Crystal	Symmetry	System	Theory	Result
Tl4Mg3F10	I4/mmm	-	r2SCAN	volumetric mass density 7.17 g/cm^3; energy relative to competing phases 0 meV atom⁻¹; atomization energy per atom 4.24 eV atom⁻¹
Fe3B2	P4/mbm	(2 0 1)-oriented surface	r2SCAN	γ_surf 2.51 J/m²